Formula  Symmetry  Case  Functional  Remark  Substitution energy [eV]
Cr3Si-type V$_3$Pt  -  platinum-site copper (Cu$_{Pt}$), 1 in 8  LDA  doubtful: it includes the strain energy of another functional's geometry  1.91
Sr2LaTaO6  P21/c  Sc substituting for La, 1 in 4  PBEsol  -  -0.66